Calculated properties

fluorinated alpha-Al₂O₃(0001), 15.3 F/nm², reaction Al(CH3)* + F* + Al(CH3)3(g) → Al(CH3)2* + AlF(CH3)2(g) at a top Al atom (originally bonded to 3 O and 3 F), A = 1.37 nm² per surface cell by r2SCAN+rVV10 (remark: not checked against measurements) -> reaction energy of the ligand's uptake 1.13 eV
YF3(010), reaction Y* + TMEDA(g) → Y(TMEDA)* (TMEDA = tetramethylethylenediamine) at a top Y atom (originally bonded to 8 F), 1.66 nm² cell by RPBE//r2SCAN+rVV10 (remark: not checked against measurements) -> reaction energy of the ligand's uptake 0.48 eV
clean β-Ga₂O₃(010) surface, reaction GaCl3* + TMEDA(g) → GaCl3(TMEDA)* (TMEDA = tetramethylethylenediamine) at a top Ga atom (originally bonded to 3 O), A = 1.37 nm² per surface cell by RPBE//r2SCAN+rVV10 (remark: not checked against measurements; a state may be metastable; the surface is metastable, as it has a lower form) -> reaction energy of the ligand's uptake 0.78 eV
chlorine-terminated m-HfO₂(-111) with a Cl surface density of 9.2 nm⁻², reaction Hf(tfac)* + Cl* + Htfac(g) → Hf(tfac)2* + HCl(g) (tfac = trifluoroacetylacetonate) at a top Hf atom (originally bonded to 4 O and 3 Cl), A = 1.31 nm² per surface cell by rev-vdW-DF2//r2SCAN+rVV10 (remark: not checked against measurements; includes the strain of a crowded layer; may include a rearrangement of the surface) -> reaction energy of the ligand's uptake -0.26 eV
a-AlF₃, reaction Al(NMe2)2* + F* + Ga(NMe2)3(g) → Al(NMe2)3* + GaF(NMe2)2(g) at a top Al atom (originally bonded to 5 F), A = 1.39 nm² per surface cell by RPBE//r2SCAN+rVV10 (remark: not checked against measurements; one site of one small amorphous model) -> reaction energy of the ligand's uptake 0.46 eV
(110)-oriented MgF₂ surface, reaction Mg* + F* + HNMe2(g) → Mg(NMe2)* + HF(g) at a top Mg atom (originally bonded to 5 F), A = 1.58 nm² per surface cell by rev-vdW-DF2//r2SCAN+rVV10 (remark: not checked against measurements) -> reaction energy of the ligand's uptake 2.43 eV
fluorinated monoclinic HfO₂(-111) surface at a F coverage of 18.3 nm⁻², reaction Hf(HCOO)2* + F* + HCOOH(g) → Hf(HCOO)3* + HF(g) at a top Hf atom (originally bonded to already come out onto the surface, 6.3 Å from its site, and has 6 F), restructured surface, 1.31 nm² supercell by RPBE//r2SCAN+rVV10 (remark: not checked against measurements; the surface has many rebuilt forms, and lower ones may exist; the surface is metastable, as it has a lower form) -> reaction energy of the ligand's uptake 0.78 eV
ZnF2(110), reaction Zn* + F* + SiBr4(g) → ZnBr* + SiFBr3(g) at a top Zn atom (originally bonded to 5 F), 1.65 nm² cell by RPBE//r2SCAN+rVV10 (remark: not checked against measurements) -> reaction energy of the ligand's uptake -0.66 eV